Calculated properties

- HfO2 (space group Pca21), Si on Hf's site next to Zr on Hf's site, charge -2, C1 symmetry: PBEsol at r2SCAN's lattice smallest bond length r(Si–O) at the defect centre 1.775 Å
- C-type yttria, complex formed by a substitutional Al impurity at the Y site and a substitutional Si impurity at the Y site (Al_Y–Si_Y), C1-symmetric defect with net charge -1: DFT-r2SCAN (remark: the structure may be metastable in r2SCAN) smallest bond length r(Si–O) at the defect centre 1.726 Å, average distance between the defect Al atom and 3 neighboring O atoms 1.817 Å, total spin moment m_spin 0 Bohr magnetons
- α-cristobalite SiO2(101) with 4.9 single silanols per nm², Si atom (in C2H6O2Si; bonded to 2 O, and to O of the surface) of the adsorbed product of the step O-Si(nPr)(OMe)2* + H → O-Si(OMe)2* + C3H8 (earlier: Si(nPr)(OMe)3 binds at O-H and loses OMe as MeOH), coverage 0.61 per nm²: r2SCAN+rVV10 (remark: the product may have lower forms) bonded Si–O distance 1.64 Å, bond length between adsorbate Si and surface O 1.62 Å, height relative to the topmost heavy atom of the surface before adsorption 1.2 Å
- Ir(111), with a quarter layer of O in fcc hollows (2×2), Si atom (bonded to O and 3 Ir of the surface) of reacted SiH3 (split into Si (on Ir and O), OH (with O from the slab, with no bond to the surface) and 2 × H (on Ir)), coverage 0.98 per nm²: r2SCAN+rVV10 (remark: other products may be lower) bond length between adsorbate Si and surface O 1.61 Å, distance from Si to the nearest surface Ir atom 2.27 Å, longest Si–Ir bond length to the surface 2.34 Å, height relative to the topmost heavy atom of the surface before adsorption 0.5 Å